Calculated properties

Sb2STe2, two-dimensional structure
functional: PBE
E_vac − E_CBM: 4.4 eV